Simulation summary

Ce$_2$Si$_3$B in P6/mmm, No. 191 by DFT-PBE -> enthalpy of formation -0.6 eV per atom